{"formula": "CuGaS2(110) on a CaF2(110) substrate", "xc": "r2SCAN+rVV10", "ideal work of separation (W_sep) [J m⁻²]": 0.771, "smallest cross-interface atomic separation [angstrom]": 1.91, "dipole-induced potential shift at the interface [eV]": 2.01}